1. tetragonal Rh2CoSb [I4/mmm]: DFT-PBEsol E_f -0.2 eV per atom
2. rhombohedral Ba2HgO3 [R-3m]: MACE-MPA-0 (machine-learned potential) polycrystalline shear modulus in the Voigt-Reuss-Hill approximation 13.41 GPa, VRH Young's modulus 37.32 GPa, C11 73.46 GPa, C12 40.73 GPa, C13 44.54 GPa, C33 123.5 GPa
3. tetragonal MnNi2Al3 [P4/mmm]: DFT (r2SCAN) (remark: doubtful) lowest Γ-point phonon frequency excluding acoustic modes (imaginary reported as negative) 149.3 cm^-1
4. tetragonal KNa2VO4 [I-42m], pressurized to 2.5 GPa: vdW-DF3-opt2 (remark: without LO-TO splitting) highest phonon wavenumber at q = 0 (without LO–TO splitting) 819 cm^-1